DFT results

compound; symmetry; system; functional; remark; result
wurtzite ZnO; P63mc; Rh on Zn's site; r2SCAN meta-GGA; this charge state isn't settled; "Rh–O nearest-neighbour bond length for charge +1 1.98 Å; off-center distance of the Rh dopant, charge state +1 0.28 Å"
anatase TiO2; I41/amd; Ti-site Rh (Rh_Ti); DD-RSH-CAM; -; "Rh–O nearest-neighbour bond length for charge -1 2.01 Å; off-center distance of the Rh dopant, charge state -1 0.00 Å"
rutile SnO2; -; Sn-site Rh (Rh_Sn); DD-RSH-CAM; -; "Rh–O nearest-neighbour bond length for charge -1 2.05 Å; off-center distance of the Rh dopant, charge state -1 0.00 Å"
alpha-SnO; P4/nmm; Sn-site Rh (Rh_Sn); r²SCAN+rVV10; -; "Rh–O nearest-neighbour bond length for charge 0 2.00 Å; off-center distance of the Rh dopant, charge state 0 0.71 Å; Rh–O nearest-neighbour bond length for charge -1 2.06 Å; off-center distance of the Rh dopant, charge state -1 0.87 Å"